Computed values

r2SCAN+rVV10 gives a C atom (in C16H42N4Zr; bonded to 2 H, N and C; one of 8 alike) of reacted Zr(NEt2)4 (turned into C16H42N4Zr (with H2 from the slab, on O)) on α-cristobalite SiO₂(101) surface with 4.9 single silanol groups per nm² (adsorbed at an areal density of 0.61/nm²) (remark: other products may be lower) a smallest bond length d(C–H) of 1.09 Å, a C-H bond length (max) of 1.10 Å, a C-N bond distance of 1.49 Å, a bonded C–C distance of 1.52 Å and a z coordinate relative to the highest non-hydrogen atom of the slab without adsorbate of 1.8 Å.